At the r2SCAN+U and HSE06 level, NiCa2SbO6 [P-1] shows a static ε_r of 15.4.

According to DFT-r2SCAN, AgSrTeF [P4/nmm] has a static ε_r of 13.4.

According to DFT-r2SCAN, ZnTaO3 [P-1] has a static ε_r of 26.9.

At the DFT-r2SCAN level, LiInC2N4 [Pbcn] shows a static ε_r of 13.2.

According to DFT-r2SCAN, HfBaN2 [P4/nmm] has a static ε_r of 27.7.

At the r2SCAN+U and HSE06 level, V4Mn2Ba3O14F2 [C2/m] shows a static ε_r of 10.3.

According to r2SCAN+U and HSE06, InFeF6 [R-3] has a static ε_r of 6.8.

At the DFT-r2SCAN level, GaScO3 [P6_3/mmc] shows a static ε_r of 23.0.

According to r2SCAN+U and HSE06, BaCoP2O8 [R-3] has a static ε_r of 11.7.

According to r2SCAN+U and HSE06, Nb6Mn3O11 [P-3m1] has a static ε_r of 13.9.

According to r2SCAN+U and HSE06, CoAg2CaF6 [P2_1/c] has a static ε_r of 8.2.

At the r2SCAN and r2SCAN+rVV10 level, HgMgSe2 [Cm] shows a static ε_r of 12.6.

At the DFT-r2SCAN level, ZrMgY2O6 [P2_1/c] shows a static ε_r of 22.8.

According to DFT-r2SCAN, YCu3S3 [P-31m] has a static ε_r of 15.1.

At the r2SCAN and r2SCAN+rVV10 level, α-Cs3Sb2Cl9 [P-3m1] shows a static ε_r of 10.7.

According to r2SCAN and r2SCAN+rVV10, SmCsSiS4 [P2_12_12_1] has a static ε_r of 8.9.